Calculated properties

With r2SCAN, we obtain for the Mössbauer hyperfine parameters of 193Ir in monoclinic TaNiIr intermetallic (C2/m) an Ir quadrupole splitting of 0.86 mm/s, an Ir-site V_zz of 5.25 ×10²¹ V/m² and a (V_xx − V_yy)/V_zz at the Ir site of 0.64.
With r2SCAN, we obtain for the Mössbauer hyperfine parameters of 197Au in hexagonal ScHfAu2Ga2 intermetallic (P-6m2) an Au quadrupole splitting of 2.42 mm/s, an Au-site V_zz of 22.8 ×10²¹ V/m² and a (V_xx − V_yy)/V_zz at the Au site of 0.00.
With r2SCAN, we obtain for the Mössbauer hyperfine parameters of 193Ir in hexagonal Zr3NiIr2Ga3 intermetallic (P-62m) an Ir quadrupole splitting of 6.67 mm/s, an Ir-site V_zz of 43.2 ×10²¹ V/m² and a (V_xx − V_yy)/V_zz at the Ir site of 0.00.
Calculations on the Mössbauer hyperfine parameters of 193Ir in orthorhombic Ca3Ir2Ge3 (calcium iridium germanide) (Cmcm) with r2SCAN yield an Ir quadrupole splitting of 2.33 mm/s, an Ir-site V_zz of 14.9 ×10²¹ V/m² and a (V_xx − V_yy)/V_zz at the Ir site of 0.32.
With r2SCAN, we obtain for the Mössbauer hyperfine parameters of 197Au in hexagonal Hf4AuSiC2 (P-6m2) an Au quadrupole splitting of -4.69 mm/s, an Au-site V_zz of -44.2 ×10²¹ V/m² and a (V_xx − V_yy)/V_zz at the Au site of 0.00.
Calculations on the Mössbauer hyperfine parameters of 197Au in tetragonal TlAuS2 (thallium gold sulfide) (P4/mbm) with r2SCAN+rVV10 yield an Au quadrupole splitting of 2.56 mm/s, an Au-site V_zz of 23.6 ×10²¹ V/m² and a (V_xx − V_yy)/V_zz at the Au site of 0.39.
With r2SCAN, we obtain for the Mössbauer hyperfine parameters of 197Au in orthorhombic Zr2AuB2 (zirconium gold boride) (Cmmm) an Au quadrupole splitting of 0.22 mm/s.
With r2SCAN, we obtain for the 193Ir Mössbauer spectrum of Zr6IrIn2 (P-62m) an Ir quadrupole splitting of 7.64 mm/s, an Ir-site V_zz of 49.5 ×10²¹ V/m² and a (V_xx − V_yy)/V_zz at the Ir site of 0.00.
Calculations on the Mössbauer hyperfine parameters of 197Au in hexagonal BaAuGa intermetallic (P63/mmc) with r2SCAN yield an Au quadrupole splitting of 3.48 mm/s, an Au-site V_zz of 32.8 ×10²¹ V/m² and a (V_xx − V_yy)/V_zz at the Au site of 0.06.
With r2SCAN, we obtain for the 197Au Mössbauer spectrum of La3MgPt2AuIn2 (Amm2) an Au quadrupole splitting of -0.85 mm/s, an Au-site V_zz of -7.86 ×10²¹ V/m² and a (V_xx − V_yy)/V_zz at the Au site of 0.29.
With r2SCAN, we obtain for the Mössbauer hyperfine parameters of 197Au in cubic SrAuSi (strontium gold silicide) (P213) an Au quadrupole splitting of 3.79 mm/s, an Au-site V_zz of 35.8 ×10²¹ V/m² and a (V_xx − V_yy)/V_zz at the Au site of 0.00.
Calculations on the Mössbauer hyperfine parameters of 193Ir in orthorhombic Ni2Ir intermetallic (Immm) with r2SCAN yield an Ir quadrupole splitting of -1.07 mm/s, an Ir-site V_zz of -6.88 ×10²¹ V/m² and a (V_xx − V_yy)/V_zz at the Ir site of 0.24.
Calculations on the Mössbauer hyperfine parameters of 197Au in rhombohedral Sr2AuAl6Si4 (strontium gold aluminum silicide) (R-3m) with r2SCAN yield an Au quadrupole splitting of -0.74 mm/s, an Au-site V_zz of -6.94 ×10²¹ V/m² and a (V_xx − V_yy)/V_zz at the Au site of 0.00.
With r2SCAN, we obtain for the Mössbauer hyperfine parameters of 197Au in tetragonal ZrPd14Au intermetallic (P4/mmm) an Au quadrupole splitting of 0.27 mm/s, an Au-site V_zz of 2.53 ×10²¹ V/m² and a (V_xx − V_yy)/V_zz at the Au site of 0.00.
Calculations on the Mössbauer hyperfine parameters of 193Ir in rhombohedral Na2IrTeO6 (R3) with r2SCAN yield an Ir quadrupole splitting of -4.91 mm/s, an Ir-site V_zz of -30.6 ×10²¹ V/m² and a (V_xx − V_yy)/V_zz at the Ir site of 0.50.
Calculations on the Mössbauer hyperfine parameters of 193Ir in monoclinic Sc2Ir2Zn intermetallic (C2/c) with r2SCAN yield an Ir quadrupole splitting of -6.23 mm/s, an Ir-site V_zz of -39.0 ×10²¹ V/m² and a (V_xx − V_yy)/V_zz at the Ir site of 0.46.